PBE run on hexagonal MoN2Ti [P-6m2, hexagonal], (11-20) facet, d_slab = 7.1 Å finished: density of states within about 0.2 eV of the Fermi level = 0.649 states/eV per atom
LDA run on Mo, (001) thin film, slab thickness of about 11 Å finished: density of states within about 0.2 eV of the Fermi level = 0.957 states/eV per atom
LDA run on AuAg3, (111) film, about 10 Å thick, with In for the outermost Ag (remark: doubtful) finished: density of states within about 0.2 eV of the Fermi level = 0.247 states/eV per atom
LDA run on AlCu, (100) thin film, thickness ≈ 11 Å, In substituted for the outermost Al finished: density of states within about 0.2 eV of the Fermi level = 0.317 states/eV per atom
PBEsol run on Mn2Fe2Co [C2/m] finished: density of states within about 0.2 eV of the Fermi level = 1.368 states/eV per atom, spin polarisation near the Fermi level = 15.23 %, largest spin moment on one atom = 2.189 μB
vdW-DF-C09 run on hexagonal GaTi2 [P63/mmc, hexagonal] finished: density of states within about 0.2 eV of the Fermi level = 1.178 states/eV per atom
PBEsol run on body-centered tetragonal In finished: density of states within about 0.2 eV of the Fermi level = 0.443 states/eV per atom, mean Fermi velocity = 15.25 10⁵ m/s
PBE run on orthorhombic GeNiPdSi [Pmc21, orthorhombic] finished: density of states within about 0.2 eV of the Fermi level = 0.264 states/eV per atom
PBEsol run on Au, (311) thin film, thickness ≈ 9 Å, Ag substituted for the outermost Au finished: density of states within about 0.2 eV of the Fermi level = 0.319 states/eV per atom
PBE run on AsTl, (110) thin film, thickness ≈ 9 Å, Bi substituted for the outermost As finished: density of states within about 0.2 eV of the Fermi level = 0.169 states/eV per atom
PBE run on orthorhombic CoMnNiPd [Pmm2, orthorhombic], (110) facet, d_slab = 6.3 Å finished: density of states within about 0.2 eV of the Fermi level = 0.892 states/eV per atom, spin polarisation near the Fermi level = -66.49 %, largest spin moment on one atom = 3.961 μB
LDA run on tetragonal FeNi3 [I4/mmm, tetragonal] finished: density of states within about 0.2 eV of the Fermi level = 0.981 states/eV per atom, mean Fermi velocity = 2.446 10⁵ m/s, spin polarisation near the Fermi level = -64.62 %, largest spin moment on one atom = 2.686 μB; vs expt.: FeNi3 (phase not stated): ordered moment 2.97 μB (for Fe, ordered alloy, order about 0.9 assumed, neutron diffraction)
PBE run on orthorhombic B2NbW [Amm2, orthorhombic] finished: density of states within about 0.2 eV of the Fermi level = 0.363 states/eV per atom, mean Fermi velocity = 6.069 10⁵ m/s
PBE run on α-Ta, (111) facet, d_slab = 12.5 Å finished: density of states within about 0.2 eV of the Fermi level = 1.313 states/eV per atom
PBEsol run on hcp Al [P63/mmc, hexagonal], (0001) facet, d_slab = 11.7 Å finished: density of states within about 0.2 eV of the Fermi level = 0.423 states/eV per atom
WC run on hexagonal CsTaTe3 [P63/mmc, hexagonal], (10-10) facet, d_slab = 6.9 Å finished: density of states within about 0.2 eV of the Fermi level = 0.393 states/eV per atom